Calculated properties

When the Ba-Ni-In compound BaNiIn4 (space group Cmcm) is calculated with r²SCAN (remark: metallic, and in good metals electrons carry most of the heat), the bulk over shear modulus is 1.62, the longitudinal sound speed is 3.57 km/s, the transverse sound speed is 2.08 km/s, the mean sound speed is 2.30 km/s, the Debye temperature is 235 K and the minimum lattice thermal conductivity is 0.50 W/(m K).

When HfCoRuAl (space group F-43m) is calculated with r²SCAN, the bulk over shear modulus is 1.71, the longitudinal sound speed is 5.85 km/s, the transverse sound speed is 3.35 km/s, the mean sound speed is 3.73 km/s, the Debye temperature is 457 K and the minimum lattice thermal conductivity is 1.2 W/(m K).

When Co3Si4 (space group C2/m) is calculated with r²SCAN (remark: metallic, and in good metals electrons carry most of the heat), the bulk over shear modulus is 2.23, the longitudinal sound speed is 7.05 km/s, the transverse sound speed is 3.74 km/s, the mean sound speed is 4.18 km/s, the Debye temperature is 538 K and the minimum lattice thermal conductivity is 1.5 W/(m K).

We ran r²SCAN on Sr21In8Pb7 (space group Fm-3m) (remark: metallic, and in good metals electrons carry most of the heat) and found that its bulk over shear modulus is 1.71, its longitudinal sound speed is 3.19 km/s, its transverse sound speed is 1.83 km/s, its mean sound speed is 2.03 km/s, its Debye temperature is 180 K and its minimum lattice thermal conductivity is 0.34 W/(m K).

We ran r²SCAN on Hf7As4 (space group C2/m) (remark: metallic, and in good metals electrons carry most of the heat) and found that its bulk over shear modulus is 1.91, its longitudinal sound speed is 4.49 km/s, its transverse sound speed is 2.49 km/s, its mean sound speed is 2.77 km/s, its Debye temperature is 309 K and its minimum lattice thermal conductivity is 0.74 W/(m K).

When the Rh-Pt compound RhPt4 (space group R-3m) is calculated with r²SCAN (remark: metallic, and in good metals electrons carry most of the heat), the bulk over shear modulus is 3.29, the longitudinal sound speed is 4.32 km/s, the transverse sound speed is 2.01 km/s, the mean sound speed is 2.26 km/s, the Debye temperature is 273 K and the minimum lattice thermal conductivity is 0.76 W/(m K).

When the La-Y-Sc compound La9Y2Sc (space group P4/mmm) is calculated with r²SCAN (remark: metallic, and in good metals electrons carry most of the heat), the bulk over shear modulus is 1.28, the longitudinal sound speed is 3.07 km/s, the transverse sound speed is 1.90 km/s, the mean sound speed is 2.09 km/s, the Debye temperature is 187 K and the minimum lattice thermal conductivity is 0.35 W/(m K).

When ZrVGe (space group I4/mmm) is calculated with r²SCAN (remark: metallic, and in good metals electrons carry most of the heat), the bulk over shear modulus is 1.55, the longitudinal sound speed is 5.96 km/s, the transverse sound speed is 3.51 km/s, the mean sound speed is 3.89 km/s, the Debye temperature is 449 K and the minimum lattice thermal conductivity is 1.1 W/(m K).